Formula & Symmetry & Functional & High-frequency dielectric constant calculated with r2SCAN \\
\hline
Sr3V2O8 & R-3m & r2SCAN, on the structure from r2SCANh & 3.58 \\
Rb2CdSnS4 & I-42m, #121 & r2SCAN, on the structure from HSEsol & 4.37 \\
MgCd4Te5 & I-4m2, #119 & r2SCAN, on the structure from HSEsol & 6.82 \\
Ba3SiO5 & I4/mcm, #140 & r2SCAN, on the structure from r2SCAN0 & 3.56 \\